Computed values

Compound  System  Functional  Remark  Result
single H₂O molecule on freestanding graphene with a pore formed by removing one six-carbon ring and substituting N for the 6 edge atoms  dissociated and chemisorbed  r²SCAN+rVV10  one such state, which may not be the lowest  largest sheet-atom displacement 0.07 angstrom
one HCl molecule on free-standing monolayer h-BN with a triangular nine-atom hole (six B and three N) whose 9 rim atoms each carry one H  in its physisorption well  r²SCAN+rVV10  the molecule can also react with the sheet  largest sheet-atom displacement 0.28 angstrom; net magnetic moment 0.00 μ_B
pristine freestanding hexagonal SiO₂ bilayer with one Cl₂ molecule on it  in its physisorption well  r²SCAN+rVV10  -  largest sheet-atom displacement 0.11 angstrom; net magnetic moment 0.00 μ_B
one H2O molecule on free-standing monolayer 1H-MoS2 with one S vacancy in the upper face  in its physisorption well on the upper side  r²SCAN+rVV10  -  largest sheet-atom displacement 0.01 angstrom; net magnetic moment 0.00 μ_B
one Kr atom on free-standing graphene with a ten-atom hole (two fused rings) whose 8 rim atoms each carry one H  at the transition state for passing through  r²SCAN+rVV10  -  largest sheet-atom displacement 1.21 angstrom; substrate deformation energy 0.28 eV; net magnetic moment 0.00 μ_B
one Kr atom on free-standing monolayer h-BN with a ten-atom hole (two fused rings) whose 8 rim atoms each carry one H  the relaxed defect's two sides differ, and one is called the upper, at the transition state for passing through  r²SCAN+rVV10  -  largest sheet-atom displacement 1.43 angstrom; substrate deformation energy 0.27 eV; net magnetic moment 0.00 μ_B
one HF molecule on free-standing monolayer 1H-WSe2 with two Se vacancies, one in each face and as close as they can be  dissociated and chemisorbed  r²SCAN+rVV10  one such state, which may not be the lowest  largest sheet-atom displacement 0.25 angstrom; net magnetic moment 0.00 μ_B